Calculated properties

## amorphous Si3N4 with 4.3 NH2 and 4.3 NH per nm², carrying the product of N-H* + MoO2Br2 → N-MoO2Br* + HBr, reaction MoO2Br* + H2 → MoHOBr(OH)*, 1.16 nm² cell, gas at 10 Pa
transition-state theory on optB88-vdW//r2SCAN+rVV10 results
remark: not checked against measurements; a lower path may exist; its edge-sharing tetrahedra may be unusually reactive; one patch of a glass that a learned potential made; the precursor's own reaction is doubtful; the product can fall back, so it assumes a further step that takes 1 s; the slab has a lower form; with estimated vibrations
log10(net TOF / s⁻¹) at 150 °C, without competing reactions: -22.2
log10(net TOF / s⁻¹) at 250 °C, without competing reactions: -20.1
log10(net TOF / s⁻¹) at 350 °C, without competing reactions: -18.8
log10(net TOF / s⁻¹) at 450 °C, without competing reactions: -17.9

## Ta (tantalum metal) (Im-3m, cubic), H_i-N_i defect pair, 108-site supercell
RPBE on rescaled r2SCAN geometries results
remark: not checked against measurements
binding energy of the lowest-energy configuration found (positive = attractive): 0.054 eV

## an O vacancy near the interface of amorphous Al2O3 on amorphous InGaZn4O7, 2.2 Å into the amorphous InGaZn4O7 from interface 1, total charge +2, reaction: H in the O vacancy + H on a nearby anion → the vacancy + H2
r2SCAN + transition-state theory with a kT/h prefactor results
remark: one path at one site in one model; not checked against measurements
log10 of the reverse-reaction rate per second with zero-point vibrational energy correction, 125 °C: 9.9
log10 of the reverse-reaction rate per second with zero-point vibrational energy correction, 400 °C: 11.4

## N-vacancy defect near the interface between Al₂O₃ and Al₀.₂₅Ga₀.₇₅N(0001), 6.1 Å into the Al0.25Ga0.75N from interface 2, the N face, (000-1), of Al0.25Ga0.75N against Al2O3, at a site bonded to 1 Al + 3 Ga
HSE results
remark: one site in one model; a metastable level; this method missed its lab check
thermodynamic charge transition level ε(+3/+2) referenced to the Al₀.₂₅Ga₀.₇₅N valence band maximum: 0.60 eV
conduction band minimum of Al₀.₂₅Ga₀.₇₅N minus the (+3/+2) charge transition level: 3.11 eV
+3/+2 CTL referenced to the VBM of amorphous Al₂O₃: 1.65 eV
EC − Et (+3/+2, a-Al₂O₃): 3.79 eV
thermodynamic charge transition level ε(+2/+1) referenced to the Al₀.₂₅Ga₀.₇₅N valence band maximum: 0.54 eV
conduction band minimum of Al₀.₂₅Ga₀.₇₅N minus the (+2/+1) charge transition level: 3.18 eV

## Si₀.₅Ge₀.₅(100)(2×1) surface with one hydrogen atom bonded to each end of every dimer, surface Ge atom (bonded to H and 2 Ge, and to Sn of the adsorbate; 0.1 Å above the adsorbate-free surface's top heavy atom) beside reacted Sn(NMe2)4 (split into C6H18N3Sn (on Ge) and C2H6N (on Si)), coverage 0.82 per nm²
PBEsol ΔSCF on r2SCAN+rVV10 geometries results
remark: its lab check passed, but had no case like this; one random arrangement of the alloy; a 3p hole stands in for the 3d one; other products may be lower
Ge 3d5/2 core ionization energy (relative to the vacuum level of the surface with no adsorbate, calibrated using one experimental peak): 33.85 eV
Ge 3d5/2 CLS relative to the substrate component: 0.16 eV

## GaN (P63mc) with Si on 2.08% of the N sites (9.2×10²⁰ cm⁻³), periodic array of neutral dopants, at the undoped r2SCAN lattice, no spin-orbit coupling
LAK on r2SCAN geometries results
remark: not checked against measurements; the valence band edge is ill-defined
calculated majority-spin in-gap impurity band centroid above the valence band edge: 0.58 eV
calculated lower edge of the majority-spin in-gap impurity band relative to the VBM: 0.46 eV
calculated top of the majority-spin in-gap impurity band relative to the VBM: 0.64 eV
proportion of majority-spin in-gap impurity band states occupied by electrons: 100 %
fraction of the majority-spin in-gap impurity band localized on Si: 22 %
degree of localisation of the majority-spin in-gap impurity band on the atoms neighbouring Si: 25 %

## the intermediate in the aqueous oxidation of the Ge-Si bond of GeH2(SiH3)-SiH3 (a cluster model of SiGe) by HO2⁻, 1 further explicit water, etchant at 1 mol/L, multistep oxidation; at this point: with the bond whole
B3LYP-D4/C-PCM results
germanium–silicon separation along the bond to the leaving group: 2.579 Å

## amorphous La₂O₃/amorphous SiO₂ heterostructure, Si atom (bonded to 4 O at 1.60 to 1.62 Å; 6.3 Å into the amorphous SiO2 from the interface) in a stack
HSE06 ΔSCF results
remark: atoms' shifts narrowly missed their lab check; one small model of the interface; the frozen core made Si's shifts 12% too large in test molecules
core-level shift (CLS) of Si 2p from its mean binding energy at interior sites of the amorphous SiO₂: 0.03 eV

## GaCl adsorbed on hydroxylated α-Al2O3(0001), with 15.3 bridging OH per nm², coverage 0.73 per nm², intact
rev-vdW-DF2//r2SCAN+rVV10 results
remark: not checked against measurements; partly dissociated, with a bond stretched by over 18%
Ead (negative values indicate attraction to the surface): -1.03 eV

## individual ruthenium atom adsorbed on the (0001) surface of titanium under an equibiaxial compressive strain of 3%
transition-state theory on RPBE with PBEsol's prefactor results
remark: not checked against measurements; probably depends on the cell's size; the clean slab's structure differs between functionals
k_hop per path along the easiest direction (T = 25 °C): 5.7e+07 s⁻¹
k_hop per path along the easiest direction (T = 100 °C): 4.8e+08 s⁻¹
k_hop per path along the easiest direction (T = 250 °C): 5.5e+09 s⁻¹
k_hop per path along the easiest direction (T = 400 °C): 2.1e+10 s⁻¹

## HCl + Zn(OH)(OIn(OH)₂(H₂O))(H₂O)₂ → In(OH)₃(H₂O) + ZnCl(OH)(H₂O)₂ in aqueous solution, undissociated molecules at 1 mol/L in pure water, no explicit solvent
ωB97M-V/C-PCM//B3LYP-D4 results
remark: checked against only a few measurements
free energy of reaction ΔGr (T = 25 °C): -30.4 kJ mol⁻¹

## an O vacancy near the interface of amorphous Hf0.5Zr0.5O2 on amorphous SiO2, 5.6 Å into the amorphous Hf0.5Zr0.5O2 from interface 1, at a site bonded to 3 Zr
HSE results
remark: one site in one model; this method missed its lab check
A_iso(91Zr) of the atom with the highest spin population, q = -1: -104.7 MHz

## cubic diamond (carbon), H-N pair (Hᵢ–N_C), charge +1, spin 1/2, about C3v symmetry, nucleus: C with 4 C at 1.48 to 1.55 Å, 1.48 Å from the atom with the most spin, mean of 3 alike
r2SCAN on HSE06 geometries results
local spin population from Voronoi analysis: 0.002 electrons

## substitutional Ti at a top-layer Al site of the Al-terminated RuAl(100) surface
BEEF-vdW on rescaled rev-vdW-DF2 geometries results
remark: the same calculation in rev-vdW-DF2 missed its lab check on pure metals
substitutional energy of Ti at the Al site (μ_Ti and μ_Al from the pure solids): -0.18 eV
segregation energy ΔE_seg referenced to a like site 5.8 Å beneath the surface (negative values favour this site): 0.39 eV

## CF₃C(O)CO* → CC(CF₃)O* + O* on Rh(211)
optB88-vdW//rev-vdW-DF2 results
remark: not checked against measurements
reaction energy at infinite separation of the adsorbed species: -0.45 eV

## α-SiO₂(0001) (quartz) with 9.7 geminal Si–OH groups per nm², Hf atom (in C11H25HfN3; bonded to 3 N and 5 C, and to O of the surface) of reacted HfCp(NMe2)3 (turned into C11H25HfN3 (with H2 from the slab, on O)), coverage 0.70 per nm²
HSE06 ΔSCF on r2SCAN+rVV10 geometries results
remark: not checked against measurements; other products may be lower; less sure for a transition metal in a compound
Hf 4f7/2 BE shift vs. Hf bound to 3 N and 5 C in CpHf(NMe2)3 vapor: 1.83 eV

## single Ru adatom at an A step (with a square microfacet) of Cu(111)
r2SCAN+rVV10 results
remark: this method missed its lab check on metal adatoms; one such structure, met by chance
adsorption energy vs. the gas-phase atom in the incorporated or restructured geometry: -4.887 eV

## non-crystalline In–Ga–Zn oxide with [In]:[Ga]:[Zn] = 2:2:1, O atom (bonded to 2 In, 1 Ga and 1 Zn at 1.98 to 2.22 Å), defect-free, quenched sample 6
r²SCAN results
remark: such values missed their lab check; a learned potential made the glass
¹⁷O QCC (C_Q): -2.45 MHz
EFG tensor asymmetry: 0.65

## Ru (ruthenium metal) (Fm-3m, cubic), As substituting for Ru at the (111) coherent twin boundary
RPBE on r2SCAN geometries results
remark: not checked against measurements; the reference site may not be converged
segregation energy at the site closest to the fault plane (negative = bound): 0.203 eV
segregation energy at the lowest-energy site near the fault (negative = bound): -0.006 eV

## amorphous In-Ga-Zn oxide (In:Ga:Zn = 5:1:6), H atom (neighbours In at 1.84 Å (which has 5 O), Zn at 2.21 Å (4 O); nearest O at 2.63 and 2.67 Å) at interstitial H (charge -1; as H on metal; nearest metals In at 1.8 Å, Zn at 2.2 Å, Zn at 2.5 Å, Zn at 3.2 Å and In at 3.3 Å)
HSE06 on r2SCAN geometries results
remark: such values missed their lab check, which had only other elements; a learned potential made the glass; usually not the lowest form at this charge
electric quadrupole coupling constant C_Q of the ²H nucleus: 0.047 MHz
EFG tensor asymmetry: 0.17

## reaction Mo(CH2CCH2)Cp(CO)2* → MoCp(CO)2* + CH2CCH2* on Mo(321)
harmonic transition-state theory on r2SCAN+rVV10//rev-vdW-DF2 results
remark: the same calculation in rev-vdW-DF2 missed its lab check on barriers; the barrier may be too low, as DFT didn't follow the whole path
log10(kf/s⁻¹) at 200 °C: 2.1
log10(kf/s⁻¹) at 300 °C: 4.2
log10(kf/s⁻¹) at 400 °C: 5.6
base-10 logarithm of the per-site reverse rate constant in s⁻¹ at 300 °C and unit coverages: -4.0

## TS2 structure on the In–N cleavage pathway of In(OH)₂(H₂O)-NHIn(OH)₂(H₂O) (a molecular model of InN) reacting with H₃PO₄ in water, 3 further explicit waters, etchant at 1 mol/L, a path on which the metal first binds the new group; at this point: In-O forms
B3LYP-D4/C-PCM results
indium–nitrogen separation along the bond to the leaving group: 2.211 Å
imaginary frequency magnitude: 81 cm⁻¹
In···O distance for the bond being formed: 2.730 Å
angle of the bond being formed to the leaving-group bond: 99 °

## bare W(110) surface, reaction Hf(OtBu)4 → Hf(OtBu)3* + OtBu* (Hf(OtBu)4 = tetrakis(tert-butoxo)hafnium), 1.48 nm² cell, gas at 10 Pa
transition-state theory on optB88-vdW//r2SCAN+rVV10 results
remark: r2SCAN+rVV10 missed its lab check on sticking probabilities; crowded by its periodic images; with estimated vibrations
log10 of the rate constant from the adsorbed state in s⁻¹ at 250 °C: 8.7

## polar Pca2₁ phase of Hf₀.₅Zr₀.₅O₂ with 12.5 cat.% Ce, stress-free, one quasi-random Hf14Zr14Ce4O64 cell, single domain, axis 1 the long one and 3 along the polarization as counted from fluorite
GGA-PBEsol results
remark: not checked against measurements
piezoelectric coefficient d33: -2.8 pm/V
piezoelectric coefficient d31: -1.9 pm/V
piezoelectric coefficient d32: -2.1 pm/V
piezoelectric coefficient d15: -2.0 pm/V
piezoelectric coefficient d24: 9.1 pm/V
piezoelectric strain coefficient d33,f of a laterally clamped film, along c: -4.20 pm/V